Computed values

clean GaN(10-10) surface, ordered monolayer of the carboxylic acid C7HF5O2 (R-COOH → RCOO* + H*, R = pentafluorophenyl, H* on a surface anion), surface density 4.06 molecules per nm², 2 in each cell / rev-vdW-DF2 / average number of bonds between adsorbate and surface, Nb 1.5 per molecule / mean bond length between adsorbate O and surface Ga 1.96 angstrom
H transfer to the surface (SiH2Cl2* → SiHCl2* + H*) on the Si-terminated NiSi2(111) slab with a preadsorbed Ni layer of 15.6 atoms nm⁻², slab cell with a surface area of 1.15 nm² / optB88-vdW//rev-vdW-DF2 (remark: the same calculation in rev-vdW-DF2 missed its lab check on clean surfaces' barriers; the top lies below the separated reactants or products) / reverse reaction barrier with respect to separately adsorbed products -0.16 eV / apparent activation energy relative to the gas-phase reactant -1.58 eV
gallium phosphide (GaP), Ru_Ga, charge -1, spin 1, about C3v symmetry, nucleus: P with 4 Ga at 2.36 to 2.38 Å, 5.98 Å from the atom with the most spin, mean of 3 alike / DD-PBE0 on HSE06 geometries (remark: the ground state is unsure) / Voronoi spin population of the atom 0.008 electrons
gas-phase ion-pair formation e⁻ + MgCp(SiMe3) → Mg(SiMe3)⁺ + Cp⁻ + e⁻ / B2GP-PLYP-D3(BJ)//ωB97X-D3(BJ) (remark: not checked against measurements) / thermochemical threshold Eth(0 K) 7.52 eV
gaseous HfH2, name: hafnium dihydride / binary-encounter-Bethe (BEB) theory on G0W0 levels//ωB97X-D3(BJ) (remark: not checked against measurements; spin-contaminated) / total electron-impact ionization cross section Q_ion(50 eV) 7.50 Å² / total electron-impact ionization cross section Q_ion(70 eV) 7.26 Å² / total electron-impact ionization cross section Q_ion(100 eV) 6.61 Å² / total electron-impact ionization cross section Q_ion(200 eV) 4.83 Å² / total electron-impact ionization cross section Q_ion(500 eV) 2.69 Å² / total electron-impact ionization cross section Q_ion(1000 eV) 1.60 Å²
F-covered GaAs(110) at a coverage of 22.2 F atoms/nm², starting from the clean surface, 1.35 nm² slab cell / r2SCAN+rVV10 (remark: a rebuilt layer, which a real surface needn't reach; from a provisional projection) / average Ga-As back-bond ICOHP before surface modification (bonds that stay intact, surface Ga that receives 5 added F) -5.25 eV / ICOHP_avg,after of retained Ga–As back bonds for surface Ga coordinated by 5 added F -4.37 eV
dissociation step *Al(CH3)3Cl → *Al(CH3)2Cl + *CH3 on the (111) facet of Ni / harmonic transition-state theory on RPBE//rev-vdW-DF2 (remark: a bond is so stretched that an adsorbate may be little more than its pieces; only an estimate, as no saddle converged) / log10 of the forward rate constant in s⁻¹ at 200 °C 11.6 / log10 of the forward rate constant in s⁻¹ at 300 °C 11.7 / log10 of the forward rate constant in s⁻¹ at 400 °C 11.8
a-SiO2 functionalized with OH at 4.1 groups/nm², C atom (in a molecule with no bond to the surface; bonded to 3 H and Si; one of 3 alike) of intact adsorbed SiMe3F, areal coverage of 0.69 per square nanometer / PBEsol ΔSCF on r2SCAN+rVV10 geometries (remark: not checked against measurements; one small patch, and a learned potential made the glass; the surface is metastable, as it has a lower form) / core-level C 1s binding-energy shift (relative to C bonded to 3 H and Si in gaseous SiMe3F) -0.86 eV
Pca2₁ ZrO2 with Sc on 6.25% and W on 3.12% of the cation sites, all stresses relaxed to zero, one SQS model Zr29Sc2WO64, homogeneous (not domain-wall) switching with polar and spacer layers swapped / r2SCAN+rVV10 (remark: not checked against measurements) / energy of the polarization-reversed state with respect to the starting state, for a fixed dopant arrangement 1.3 meV per formula unit / spontaneous polarization Ps (half the switched charge along c) 53.2 μC/cm²
amorphous In-Ga oxide (In:Ga = 3:1), Ga atom (bonded to 5 O; 2.48 Å from the defect) at interstitial H (charge +1; as a hydroxyl; nearest metals Ga at 2.5 Å, In at 2.6 Å, In at 2.9 Å, In at 3.0 Å and In at 3.1 Å) / LAK on r2SCAN geometries (remark: such values missed their lab check; a learned potential made the glass) / ⁷¹Ga quadrupolar coupling constant C_Q 18.4 MHz
monoclinic zirconium dioxide, Ni_Zr, net magnetization 2 μB (q = +2), 1 μB (q = +1), metastable geometry for q = +1 / r2SCAN (remark: the same atoms are lower as another defect; one charge would lose its carrier to a band; such energies were too low in their lab check) / vertical photoluminescence energy for electron capture at charge +2 3.60 eV
tetragonal (P42/nmc) HfO2:Y with Y at a cation-site fraction of 12.5% and compensating V_O at an O-site fraction of 3.12%, epitaxially strained to the (001) plane of the polar phase at -2% biaxial strain, in its own lowest-energy orientation, single Hf28Y4O62 SQS / r2SCAN+rVV10 (remark: the tetragonal cell is distorted, and is tetragonal only on average) / average Bader charge per Y atom 2.26 e / average Bader charge per Hf atom 2.73 e / average Bader charge per O atom -1.38 e
adsorbate-free anatase TiO2(101), ordered monolayer of the carboxylic acid C7H5F9O2 (R-COOH → RCOO* + H*, R = 1H,1H,2H,2H-perfluorohexyl, H* on a surface anion), surface density 2.58 molecules per nm², 1 in each cell / rev-vdW-DF2 / no. of gauche bonds in tails 0 per cell / average number of bonds between adsorbate and surface, Nb 2 per molecule / mean bond length between adsorbate O and surface Ti 2.06 angstrom
gallium antimonide (GaSb), Pt_Ga / DD-RSH-CAM (remark: an unsure finite-size correction; spin-orbit coupling matters here, and is left out; less sure for a partly filled d or f shell) / acceptor level (0/−1) above Ev 0.34 eV / acceptor level (0/−1) below Ec 0.67 eV
clean MgO(100) surface, ordered monolayer of the amine C6H7N (R-NH2 → RNH2*, R = phenyl), surface density 3.79 molecules per nm², 2 in each cell / r2SCAN+rVV10 on rev-vdW-DF2 geometries (remark: this kind of calculation missed its lab check; such changes were mostly too negative) / work function change upon coating (vacuum level shift, no band bending) -0.54 eV
bare C54-phase TiSi2(001), surface Si atom (bonded to 3 Ti, and to O of the adsorbate; 0.1 Å above the adsorbate-free surface's top heavy atom) beside reacted MoOCl4 (split into Cl2Mo (on Si and Ti), O (on Si and Ti) and 2 × Cl (on Ti)), areal coverage of 0.64 per square nanometer / PBEsol ΔSCF on r2SCAN+rVV10 geometries (remark: its lab check passed, but had no case like this; the thin slab distorts; the surface is metastable, as it has a lower form; other products may be lower) / binding energy of the Si 2p3/2 photoemission line (zero at the Fermi level, calibrated using one measured line) 100.01 eV / silicon 2p3/2 core-electron binding energy shift (ΔCEBE) from the same level in the substrate 0.85 eV
amorphous HfO2 on monolayer WSe2, W atom (bonded to 1 H at 1.86 Å and 5 Se at 2.47 to 2.57 Å; bonded to the added H; 3.2 Å into the monolayer WSe2 from the other interface) at a Se vacancy with added 2 H (charge 0; 2.0 Å into the monolayer WSe2 from the interface) in a stack / HSE06 on HSE06+D3(BJ) geometries (remark: one small model of the interface) / W IAO charge (ground state) 0.38 e
H3PO4-mediated Si–N bond cleavage in the Si(OH)3-NHSi(NH2)3 cluster model of SiN_x in water, 3 extra explicit H2O, [etchant] = 1 M, associative pathway / ωB97M-V/C-PCM//B3LYP-D4 (remark: this method missed its lab check) / free energy of the pre-reaction complex with respect to the isolated reactants at 25 °C -19.3 kJ/mol / ΔG_TS1 relative to the sum of the isolated reactants (Si–O bond making, T = 25 °C) 32.0 kJ/mol / Gibbs free energy of the intermediate (adduct) relative to the separated reactants at 25 °C -2.8 kJ/mol / Gibbs free energy of the product complex relative to the separated reactants at 25 °C -54.1 kJ/mol
amorphous In-Ga oxide (In:Ga = 1:2), In atom (bonded to 6 O; to 5 O without the defect; 2.61 Å from the defect) at interstitial H (charge +1; as a hydroxyl; nearest metals Ga at 2.5 Å, In at 2.6 Å, Ga at 2.7 Å, Ga at 2.8 Å and In at 3.2 Å) / r2SCAN (remark: such values missed their lab check, which had only other elements; a learned potential made the glass) / ¹¹⁵In NQCC (C_Q) 327 MHz / EFG tensor asymmetry 0.34
titanium silicon carbide (Ti3SiC2) (No. 194), Cr_Si / r2SCAN / net Bader charge of chromium -0.14 e / Cr site moment, m(Cr) 3.11 μ_B / relaxation volume 5.2 Å³ / shortest Cr-Ti interatomic distance 2.76 angstrom / shortest Cr-Si interatomic distance 2.82 angstrom
Si(100)-(2×1):H with one H bonded to each Si of every dimer, band of the C-H stretch of CH bonded to two C and Ru (5 modes per cell) at the reacting site after the step Si-H* + RuCp2 → Si-Ru(C5H5)* + CpH, 1.2 nm² per periodic cell / rev-vdW-DF2 (remark: not checked against measurements; the product may have lower forms) / IR intensity per cell with the field normal to the surface 0.5 km/mol
bond cleavage in H2O* yielding OH* and H* on the (110) facet of Mo after preadsorption of 2.3 C5H4Et per nm², slab cell with a surface area of 1.75 nm² / harmonic transition-state theory on r2SCAN+rVV10//rev-vdW-DF2 (remark: the same calculation in rev-vdW-DF2 missed its lab check on clean surfaces' barriers) / log10 of the forward rate constant in s⁻¹ at 200 °C 12.2 / log10 of the forward rate constant in s⁻¹ at 300 °C 12.4 / log10 of the forward rate constant in s⁻¹ at 400 °C 12.5 / log10 of the reverse rate coefficient in s⁻¹ per surface site at 300 °C, for unit coverages of the reacting species -2.9
dinickel silicide (Ni2Si) (No. 62), He trapped at a vacancy of Si, nearest neighbors of He: 10 Ni / r2SCAN (remark: not checked against measurements) / ZPE-uncorrected E_bind(He_i–vacancy) with attraction taken as positive 2.68 eV / vacancy trapping energy of interstitial helium with zero-point correction (positive when trapping is favorable) 2.72 eV
clean Si0.5Ge0.5(001)(2×1), band of the symmetric C-H stretch of CH3 bonded to Si (one mode per cell) at the reacting site after the step SiH3CH3(g) → SiH2CH3* + H* (at the two atoms of one dimer (bare Si and bare Si)), 2.5 nm² per periodic cell / PBEsol (remark: the product may have lower forms) / harmonic vibrational frequency 2953 cm-1
a-Al2O3 functionalized with OH at 7.2 groups/nm², C atom (bonded to 2 H and 2 C; one of 4 alike) of intact adsorbed HexSH, areal coverage of 0.45 per square nanometer / r2SCAN on r2SCAN+rVV10 geometries (remark: one small patch, and a learned potential made the glass; the surface is metastable, as it has a lower form) / C Bader charge (ground state) 0.01 e / C Bader charge (core-hole state, incl. hole charge) -1.09 e / core-hole-induced increase in the adsorbate's Bader electron count (overestimates CT) 0.07 / max–min spread in initial-state C 1s chemical shifts among like atoms 0.59 eV
a Si dangling bond (backed by three O) near the interface of SiO2 on Si0.5Ge0.5(001) strained to Si, 3.6 Å into the amorphous SiO2 from interface 2, total charge 0, reaction: Si-H + HCl → Si-Cl + H2 / r2SCAN (remark: one path at one site in one model; the products have a lower arrangement; not checked against measurements) / reverse reaction barrier 2.07 eV / energy of the final state relative to the initial state -0.50 eV
amorphous In-Zn-O with In:Zn = 1:3, In atom (neighbours O at 2.07, 2.12 and 2.17 Å; H at 1.73 Å; nearest metal Zn at 3.23 Å; 1.73 Å from the defect) at an O vacancy holding one H (charge -1; as H on metal; the missing O was bonded to 3 In and 1 Zn; nearest metals Zn at 1.8 Å, In at 1.9 Å, Zn at 2.0 Å, In at 2.8 Å and In at 3.7 Å) / HSE06 on r2SCAN geometries (remark: such values missed their lab check, which had only other elements; a learned potential made the glass; it may ionize in a larger cell; metals trap two of the electrons, and in HSE06 such forms are almost never as stable as charge +1; includes a lasting rearrangement of the glass) / ¹¹⁵In NQCC (C_Q) 487 MHz / EFG tensor asymmetry 0.82
the reaction SiHCl3* → SiHCl2* + Cl* on Co/Si-terminated CoSi(100) precovered with 1.9 (EtCp) per nm², 1.56 nm² cell / harmonic transition-state theory on rev-vdW-DF2 (remark: this method missed its lab check on clean surfaces' barriers; DFT didn't follow the whole path) / log10 of the reverse rate coefficient in s⁻¹ per surface site at 300 °C, for unit coverages of the reacting species -0.2
cubic yttria (No. 206), Al_Y-Al_Y associate, charge +1, spin 1/2, on the Y site with 6 O at a mean 2.28 Å and the Y site with 6 O at a mean 2.28 Å, about C1 symmetry, nucleus: O with 1 Al at 1.85 Å and 3 Y at 2.34 to 2.38 Å, 2.48 Å from the atom with the most spin / HSE06 (remark: a lower, rearranged state exists) / net p-electron spin within the atom's projector augmented-wave sphere 0.087 electrons
a 5-atom Sn cluster on monolayer 1T-HfS2, lowest heaped or upright form / r2SCAN+rVV10 / shortest intracluster Sn–Sn distance 2.82 angstrom / min. distance to a surface sulfur atom 2.90 angstrom / net atomic charge summed over the cluster, Bader method 0.35 e / Hirshfeld-partitioned net spin moment on the supported cluster 0.0 μ_B / adhesion energy from a single-point free-cluster reference at the supported geometry (positive if bound) 0.78 eV
bare (110)-oriented W, band of the antisymmetric Si-C stretch of CH3 bonded to Si and W (one mode per cell) at the reacting site after the step SiMe3(NMe2) → SiMe3* + NMe2*, 1.1 nm² per periodic cell / PBEsol (remark: such values missed their lab check in r2SCAN+rVV10; the product may have lower forms) / harmonic vibrational frequency 638 cm-1
YAG garnet, Cr_Al, 16a site, CN = 6 (O), d_avg = 1.92 Å / DD-RSH-CAM (remark: less sure for a partly filled d or f shell; the carriers may be the host's own; a charge may not be stable; the host's gap may be too wide; this method missed its lab check) / transition level (+3/+1) above Ev 0.67 eV / transition level (+3/+1) below Ec 7.41 eV / acceptor level (0/−1) above Ev 6.74 eV / acceptor level (0/−1) below Ec 1.34 eV